Simulation summary

LiCdInSe3 (Cm)
functional: r2SCAN+rVV10
crystallographic density D_x: 4.90 g/cc
formation energy ΔE_cp relative to the most competing phases: 9 meV per atom
E_coh: 3.20 eV atom⁻¹

Pd4Ge (#2)
functional: revTPSS
crystallographic density D_x: 11.39 g/cc
electronic density of states at the Fermi level N(E_F): 0.52 per eV per atom

VFeCoGa (#216)
functional: DFT-r2SCAN
crystallographic density D_x: 8.24 g/cc
formation energy ΔE_cp relative to the most competing phases: 22 meV per atom
E_coh: 4.46 eV atom⁻¹
electronic density of states at the Fermi level N(E_F): 0.35 per eV per atom

CaY2O2 (#139)
functional: r2SCAN+rVV10
crystallographic density D_x: 3.19 g/cc
formation energy ΔE_cp relative to the most competing phases: 85 meV per atom
E_coh: 5.85 eV atom⁻¹
electronic density of states at the Fermi level N(E_F): 0.57 per eV per atom

Sc4HfN5 (I4/m)
functional: DFT-r2SCAN
crystallographic density D_x: 6.26 g/cc
formation energy ΔE_cp relative to the most competing phases: -1 meV per atom
E_coh: 6.84 eV atom⁻¹
electronic density of states at the Fermi level N(E_F): 0.14 per eV per atom

double perovskite barium holmium niobate
functional: DFT-r2SCAN
crystallographic density D_x: 6.95 g/cc
formation energy ΔE_cp relative to the most competing phases: -72 meV per atom

Ba2MnTiO6 (R-3m)
functional: DFT-r2SCAN
crystallographic density D_x: 6.06 g/cc
formation energy ΔE_cp relative to the most competing phases: 26 meV per atom
E_coh: 5.90 eV atom⁻¹

Ag2ZnGeTeS3 (#8)
functional: DFT-r2SCAN
crystallographic density D_x: 5.13 g/cc
formation energy ΔE_cp relative to the most competing phases: 65 meV per atom
E_coh: 3.15 eV atom⁻¹

Sc3AsN (#63)
functional: DFT-r2SCAN
crystallographic density D_x: 4.52 g/cc
formation energy ΔE_cp relative to the most competing phases: 42 meV per atom
E_coh: 5.45 eV atom⁻¹
electronic density of states at the Fermi level N(E_F): 0.62 per eV per atom

monoclinic indium vanadate (#12)
functional: DFT-PBEsol
crystallographic density D_x: 4.60 g/cc
formation energy ΔE_cp relative to the most competing phases: 22 meV per atom
observed: InVO4 (phase not stated): density 4.61 g/cm³ (crystalline phase)

monoclinic germanium phosphide
functional: r2SCAN+rVV10
crystallographic density D_x: 4.02 g/cc
formation energy ΔE_cp relative to the most competing phases: -13 meV per atom
E_coh: 3.82 eV atom⁻¹
observed: GeP (tetragonal high-pressure phase (distorted NaCl), quenched, I4mm): density 4.9 g/cm³ (X-ray density)

ScNbNi2Sn2 (R3m)
functional: r2SCAN+rVV10
crystallographic density D_x: 7.54 g/cc
formation energy ΔE_cp relative to the most competing phases: -105 meV per atom
E_coh: 5.18 eV atom⁻¹

Ca4Nb4O11N (Pm), no spin
functional: DFT-r2SCAN
crystallographic density D_x: 4.90 g/cc
E_coh: 6.45 eV atom⁻¹
electronic density of states at the Fermi level N(E_F): 0.292 per eV per atom

LuMoO4 (#2)
functional: DFT-r2SCAN
crystallographic density D_x: 7.13 g/cc
formation energy ΔE_cp relative to the most competing phases: 66 meV per atom
E_coh: 6.39 eV atom⁻¹

KAuO (#139)
functional: r2SCAN+rVV10
crystallographic density D_x: 6.63 g/cc
formation energy ΔE_cp relative to the most competing phases: -19 meV per atom
E_coh: 3.47 eV atom⁻¹

Cd (Fm-3m), no spin
functional: DFT-r2SCAN
crystallographic density D_x: 8.60 g/cc
E_coh: 1.05 eV atom⁻¹
electronic density of states at the Fermi level N(E_F): 0.342 per eV per atom
observed: Cd (hcp, P63/mmc): cohesive energy 112 kJ/mol, or 1.16 eV per atom (atomisation energy); Cd (hexagonal, P63/mmc): density 8.65 g/cm³ (298 K)

tricopper silicide (#194)
functional: DFT-PBEsol
crystallographic density D_x: 7.86 g/cc
formation energy ΔE_cp relative to the most competing phases: 11 meV per atom
electronic density of states at the Fermi level N(E_F): 0.26 per eV per atom

Ti16N15 (Im-3m), no spin
functional: DFT-r2SCAN
crystallographic density D_x: 5.35 g/cc
E_coh: 6.64 eV atom⁻¹
electronic density of states at the Fermi level N(E_F): 0.471 per eV per atom

zinc-blende aluminum arsenide
functional: r2SCAN+rVV10
crystallographic density D_x: 3.73 g/cc
formation energy ΔE_cp relative to the most competing phases: -606 meV per atom
E_coh: 4.01 eV atom⁻¹
observed: density 3.79 g/cm³ (298 K), cohesive energy 3.88 eV per atom (zincblende)

Sr8Y3Cu8MnNb4O32 (#1)
functional: r2SCAN+U
crystallographic density D_x: 5.82 g/cc
formation energy ΔE_cp relative to the most competing phases: 42 meV per atom

HfW2 (#139)
functional: DFT-r2SCAN
crystallographic density D_x: 17.28 g/cc
formation energy ΔE_cp relative to the most competing phases: 192 meV per atom
E_coh: 7.41 eV atom⁻¹
electronic density of states at the Fermi level N(E_F): 0.89 per eV per atom
observed: HfW2 (Cu2Mg type, Fd-3m): density 17.03 g/cm³

Cs8Cd7FeIn8F48 (Cm)
functional: DFT-r2SCAN
crystallographic density D_x: 4.83 g/cc
formation energy ΔE_cp relative to the most competing phases: 5 meV per atom
E_coh: 3.88 eV atom⁻¹

Rb2Au3Ga2 (P21/c)
functional: DFT-r2SCAN
crystallographic density D_x: 7.32 g/cc
formation energy ΔE_cp relative to the most competing phases: 27 meV per atom
E_coh: 2.81 eV atom⁻¹
electronic density of states at the Fermi level N(E_F): 0.38 per eV per atom

nickel trifluoride (#148)
functional: DFT-r2SCAN
crystallographic density D_x: 4.52 g/cc
E_coh: 3.77 eV atom⁻¹